First-principles data

r2SCAN+U run on Mn3OF8 in Cc finished: shear modulus = 37.1 GPa, elastic modulus (E) = 84.9 GPa, Poisson ratio = 0.14, ρ = 3.90 g cm⁻³, incompressibility K = 34.1 GPa, universal elastic anisotropy index = 2.2